Compound & Space group & Case & Theory & Total energy per atom referenced to zero strain [meV per atom] & ⟨σ∥⟩ (tension positive) [GPa] \\
\hline
tetragonal barium sulfide BaS3 & No. 113 & +1.5% biaxial strain parallel to (001) & MACE-MPA-0+D3(BJ) (machine-learned potential) & 2.735 & 1.143 \\